Within r2SCAN+rVV10, a BN (0001) [P63/mmc]/AgAuF4 (101) [I4/mcm] junction is found to have a work of separation (WoS) of 0.20 J m-2, a shortest nearest-neighbor distance across the interface of 2.70 Å and an interfacial dipole of -0.80 eV.
Within a dielectric-dependent hybrid + SOC, the junction between PbGeO3 and LaLu0.25Al0.75O3, (001) orientation, at the in-plane lattice constant of PbGeO3 (remark: this method failed a lab check: barrier for electrons) is found to have a barrier height for electrons going from PbGeO3 to LaLu0.25Al0.75O3 of 4.342 eV.